DFT results

DFT (PBE) gives Ti2CuAl3 (space group Cm) ((010) in-plane biaxial strain of -1.5%) a mean atomic volume of 15 Å^3/atom.
DFT-LDA gives Co4TiGe (space group P-6m2) a calculated band-gap energy of 0.0 eV.
PBEsol+D3(BJ) predicts that Na8InHg3Pb4 (space group P-6m2) ((0001) in-plane biaxial strain of +1.5%) (remark: doubtful: it includes the strain energy of another functional's geometry) has a ΔE vs. the undeformed cell of 17.36 meV/atom.
DFT (PBEsol) predicts that In3GaP3As (space group R3m) ((0001) in-plane biaxial strain of +1%) has an a of 4.156 Å, a lattice parameter c of 40.24 Å, a crystallographic density D_x of 4.816 g/cm³, an average nearest-neighbor distance of 2.497 Å, a min. P–1NN distance of 2.357 Å and a longest center-to-vertex distance in the P coordination polyhedron of 2.549 Å.
DFT (PBEsol) gives Ni2PF (space group R-3m) a mean atomic volume of 11 Å^3/atom.
DFT (PBEsol) gives MgCu2ZnO4 (space group Pm) (cell parameters taken from MgCd2ZnO4) a N(E) within ~0.2 eV of E_F of 0.686 states/eV per atom, a spin polarization near E_F of -33.63 % and a maximum spin magnetic moment on a single atom of 0.334 μB.
GFN1-xTB (tight binding) predicts that AlB5N3P3 (space group Cm) has a calculated band-gap energy of 0.6 eV.
DFT (PBEsol) gives NaMgAs (space group P4/nmm) a calculated band-gap energy of 1.0 eV.